1. MgCdS₂(112̄0) slab (P3m1), 6.1 Å film: r2SCAN ionization energy 6.44 eV
2. chalcopyrite CaGeN₂(110) slab, 3.8 Å film: PBEsol ionization energy 4.40 eV
3. cadmium(II) selenide, film, in (101̄0) orientation,, about 11 Å thick: HSE03 ionization energy 6.02 eV
4. HgZn₄Se₃Te₂(112̄0) slab (R3m), 4.2 Å film: r2SCAN ionization energy 5.78 eV
5. MgCdSTe (R3m), (11-20) surface, 6.5 Å film: PBEsol ionization energy 5.74 eV
6. MgCd₂Te₃(112̄0) slab (P3m1), 7.0 Å film: HSE06@PBE ionization energy 5.87 eV
7. Cs₂TiBrICl₄(100) slab (I4mm), 11.1 Å film: r2SCAN ionization energy 6.40 eV
8. Li₂NbBiO₆(112̄0) slab (R3̄), 5.3 Å film: PBEsol ionization energy 6.76 eV